HSE06 predicts that C at the O position paired with Cl at the O position (CO–ClO) in m-zirconium dioxide (charge 0, spin 1/2, on the O site with 4 Zr at a mean 2.21 Å and the O site with 3 Zr at a mean 2.09 Å, about C1 symmetry, nucleus: Zr with 5 O at 2.06 to 2.26 Å, 1 C at 2.31 Å and 1 Cl at 2.43 Å, 2.31 Å from the atom with the most spin) (remark: this charge is never the stable one; the isotropic part lacks core polarization) has a ⁹¹Zr anisotropic hyperfine coupling constant b (A∥ = a + 2b) of -4.37 MHz.